Calculated properties

rev-vdW-DF2 gives a neutral S monovacancy (site 1 of 3) in Ta2PdS6 [C2/m] (27 atoms per supercell) a mean radial shift ⟨Δr⟩ of the defect's first neighbours (negative if inward) of 0.138 Å and a largest host-atom relaxation distance of 0.272 Å.

MACE-MPA-0+D3(BJ) (machine-learned potential) predicts that Sn3S4Se2 [P-3m1] has a G_VRH of 21.54 GPa, a Young's modulus (Voigt–Reuss–Hill average) of 53.81 GPa, a c11 of 118.9 GPa, a c12 of 40.17 GPa, a c13 of 10.51 GPa and a c33 of 33.59 GPa.

PBE predicts that the (0 1 0) face of tungsten diphosphide (WP2) [Cmc21] (film thickness 22.4 Å) has a WF of 4.9 eV.

HSEsol gives PdTeSe [P213] a calculated bandgap of 0.0 eV.

PBE predicts that W substituting for Ti (site 4 of 4) in Ti6TaVC4 [Cm] (1 in 12) has a lattice parameter along the a axis of 10.48 Å, a lattice constant b of 6.021 Å, a lattice parameter c of 6.028 Å, an average distance from the impurity site to the 3 nearest atoms of 2.100 Å and a change in cell volume per atom of -0.920 %.

r2SCAN+D3(BJ)-ATM+SOC gives the (0 1 0) face of ZrTa [Cmmm] (film thickness 9.5 Å) a WF of 4.0 eV.

PBE gives In replacing Mo in TiMoN2 [P63/mmc] (1/8 substitution) a lattice parameter along the a axis of 2.888 Å, a lattice parameter c of 11.18 Å, an average distance from the impurity site to the 6 nearest atoms of 2.293 Å and a change in cell volume per atom of 1.937 %.

PBE predicts that the (10-10) face of ordered Sn0.5Si0.5C [P63mc] (film thickness 11.6 Å) has a γ_surf of 1.6 J/m^2.

Measurements on MgO (Fm-3m) find an electron affinity of 1 eV. PBE0@PBE predicts that the (0 0 1) face of periclase (magnesium oxide) (film thickness 12.6 Å) has an E_vac − E_CBM of 1.0 eV.

PBE predicts that Se replacing P in zinc-blende aluminum phosphide [F-43m] (1/16 substitution) (remark: doubtful) has a net spin magnetization integrated over the cell of 0.105 Bohr magnetons and a maximum local spin moment of 0.001 Bohr magnetons.

PET-MAD-S 1.6 (machine-learned potential) predicts that the (1 1 0) face of Nb2WMo2 [C2/m] (film thickness 4.2 Å) has a γ_surf of 2.9 J/m^2.

r2SCAN+D3(BJ) gives 1T-PtSe2 [P-3m1] a N(E) within ~0.2 eV of EF of 0.160 states/eV per atom and an average Fermi velocity of 3.408 10⁵ m/s.

PBEsol predicts that a neutral interstitial O atom in Hf2ZrCN2 [P-3m1] (24-atom simulation cell, with respect to the elemental phases) has an E_form of -0.4 eV.

MACE-MPA-0 (machine-learned potential) predicts that TaMoC2 [P-6m2] has a G_VRH of 113.0 GPa, a Young's modulus (Voigt–Reuss–Hill average) of 306.9 GPa, a c11 of 539.5 GPa, a c12 of 235.6 GPa, a c13 of 260.6 GPa and a c33 of 686.9 GPa.

r²SCAN gives a neutral In monovacancy in rock-salt indium nitride (32 atoms per supercell) (remark: doubtful) a N(E) within ~0.4 eV of EF of 0.383 states/eV per atom.

Experimentally, bulk PbS (NaCl type, Fm-3m) has a band gap of 0.42 eV. HSE06 predicts that the (0 0 1) face of galena (lead sulfide) [Fm-3m] (film thickness 11.8 Å) has a calculated bandgap of 1.8 eV.